With r²SCAN+rVV10//rev-vdW-DF2, we obtain for the reaction Mo(N(CH3)2)2* → Mo(CH3NCH2)(N(CH3)2)* + H* on Mo(111) (remark: this method puts whole depositions too far uphill) a reaction energy (each species adsorbed separately) of -0.28 eV.